Computed values

compound; space group; case; theory; remark; result
SiMe3Cl adsorbed on Si(111), with one H on each top Si atom; -; non-dissociative adsorption, θ = 0.87 nm⁻²; RPA@PBEsol//r2SCAN+rVV10; not checked against measurements; adsorption energy (negative if bound) -0.22 eV
one Nb atom on free-standing monolayer 1H-WS2 with one W vacancy; -; -; HSE06+rVV10 on r2SCAN+rVV10 geometries; the same calculation in r2SCAN+rVV10 missed its lab check; "binding energy (at its deepest site, against the free atom, positive if bound) 15.00 eV; energy relative to an adatom on the pristine sheet (at its deepest site) -12.90 eV"
fluorinated m-HfO₂(-111), F areal density 18.3 × 10¹⁴ cm⁻²; -; reaction Hf(hfac)3* + F* → Hf vacancy + HfF(hfac)3(g) at a top Hf atom (originally bonded to already come out onto the surface, 6.3 Å from its site, and has 6 F), rebuilt surface structure, A_cell = 1.31 nm²; RPBE//r2SCAN+rVV10; "not checked against measurements; crowded by its periodic images; the surface has many rebuilt forms, and lower ones may exist; the surface is metastable, as it has a lower form"; desorption energy of the etch product -1.40 eV
wurtzite GaN; P63mc; Sb on N's site, charge +1, spin 1/2, about C1 symmetry, nucleus: Ga with 3 N at 1.93 Å and 1 Sb at 2.40 Å, 2.4 Å from the atom with the most spin; HSE06; the isotropic part lacks core polarization; "principal ⁶⁹Ga hyperfine value (smallest in size) -40.6 MHz; principal ⁶⁹Ga hyperfine value (middle in size) -41.4 MHz; principal ⁶⁹Ga hyperfine value (largest in size) -47.5 MHz"
one K adatom on free-standing monolayer 1H-MoS₂ with a 21.8° pentagon-heptagon tilt boundary containing Mo-Mo bonds; -; initial adsorption site, periodic layer of 120 atoms per supercell; r2SCAN+rVV10; the cell has a second, opposite boundary; "highest filled level relative to the vacuum (on the atom's side) -4.95 eV; lowest empty level relative to the vacuum (on the atom's side) -4.73 eV"
co-substituted antipolar Pbca-Hf₀.₅Zr₀.₅O₂ with Sc at a cation fraction of 6.25% and F at an anion fraction of 3.12%; -; unstressed, disorder represented by a single Hf₁₅Zr₁₅Sc₂O₆₂F₂ quasirandom cell; PBEsol; not checked against measurements; energy relative to the polar Pca21 phase -12.7 meV per formula unit
gaseous GaMe2(Me-amd); -; Me-amd: N,N'-dimethylacetamidinato; PBE0-D3(BJ); -; "Ga-C distance (centre to ligand) 1.962 Å; shortest Ga-N distance (centre to ligand) 2.019 Å; longest Ga-N distance (centre to ligand) 2.024 Å; intrinsic atomic orbital charge on the central Ga 0.92 e; Bader charge on the central Ga 1.48 e"
single gas-phase pair of neutral V and Tl atoms; -; lowest state identified, spin-unrestricted SCF; scalar-relativistic r2SCAN; -; "expectation value of S² (0.7 Å apart) 2.02; expectation value of S² (0.8 Å apart) 2.02; expectation value of S² (0.9 Å apart) 2.01; expectation value of S² (1 Å apart) 2.02; expectation value of S² (1.1 Å apart) 6.01; expectation value of S² (1.2 Å apart) 6.01"
bare TiO₂(101) (anatase); -; reaction HfCl4 → HfCl3* + Cl* (dissociative adsorption), 1.16 nm² supercell; HSE06-D3(BJ)//r2SCAN+rVV10; "r2SCAN+rVV10 missed its lab check on barriers; a higher saddle may lie on the way"; "activation barrier (from the adsorbed state) 1.03 eV; transition-state energy (relative to the separated reactants) -1.87 eV; reverse barrier 0.26 eV"
otherwise H-terminated 4H-SiC(000-1); -; reaction SiH3Cl(g) → SiH3* + Cl* (dissociative adsorption) at two neighbouring top atoms (bare C and bare C), 0.98 nm² supercell; r2SCAN+rVV10; its electronic state is in doubt; "Si-C distance at the transition state (a bond that the reaction forms) 2.26 Å; Cl-C distance at the transition state (a bond that the reaction forms) 3.31 Å; Si-Cl distance at the transition state (a bond that the reaction breaks) 2.08 Å; lower bound on the transition state's imaginary frequency 257 cm-1"
gas-phase reaction GaMe2(nBu) → GaHMe2 + C4H8; -; C4H8: 1-butene; CCSD(T)//PBE0-D3(BJ); the same calculation in ωB97M-V missed its lab check; activation enthalpy at 298 K (one step) 135.9 kJ/mol
surface reaction CoF₂_ads → CoF_ads + F_ads on single-crystal Co(0001); -; -; harmonic transition-state theory on optB88-vdW//rev-vdW-DF2; the same calculation in rev-vdW-DF2 missed its lab check on barriers; "log10 of the forward rate constant in s⁻¹ (200 °C) 8.8; log10 of the forward rate constant in s⁻¹ (300 °C) 9.7; log10 of the forward rate constant in s⁻¹ (400 °C) 10.2; log10 of the backward rate constant in s⁻¹ (300 °C, per site at unit coverages) 9.0"
gas-phase dissociative ionization e⁻ + HfCpBr2 → HfCpBr⁺ + Br + 2 e⁻; -; -; PBE0-D3(BJ)//ωB97X-D3(BJ); not checked against measurements; thermochemical threshold energy at 0 K 11.00 eV
NiF₃ → NiF₂ + F (gas phase); -; -; ωB97M-V//ωB97X-D3(BJ); not checked against measurements; bond dissociation energy at 0 K 1.80 eV
Al3Sc; Pm-3m; Li on Al's site; PBEsol on r2SCAN geometries; not checked against measurements; solution energy (against bulk Li and bulk Al) 0.31 eV
pseudomorphic iridium on tungsten (100); -; -; r2SCAN+rVV10; "this method missed its lab check on wetting; the slab's magnetism may be an artefact"; "energy per atom to add monolayer 1 from the unstrained bulk metal (negative if it wets) -1.08 eV; energy per atom to add monolayer 2 from the unstrained bulk metal 0.84 eV; energy per atom to add monolayer 3 from the unstrained bulk metal 0.53 eV; change in surface energy from the first monolayer, against the bulk metal -1.73 J/m²; binding energy per atom of the first monolayer against free atoms (positive if bound) 8.66 eV; energy per atom to bury the first monolayer under the substrate's top layer 1.44 eV"